DFT results

1. interstitial O near the interface of SiO2 on Si0.5Ge0.5(001) strained to Si, 1.9 Å into the amorphous SiO2 from interface 1, bonded to 2 Si at charge 0: hybrid DFT (HSE06) (remark: one site in one model; shallow levels aren't counted) stable charge across the gap of Si0.5Ge0.5 0.00 e
2. Si dangling bond (backed by one Ge, one O and one Si) with As in place of the Si near the interface of HfO2/SiO2 on Si0.5Ge0.5(001) strained to Si, 0.6 Å beneath interface 1 in Si0.5Ge0.5, upper (001) Si0.5Ge0.5–SiO2 interface: HISS (remark: one site in one model; shallow levels aren't counted) stable charge across the gap of Si0.5Ge0.5 0.00 e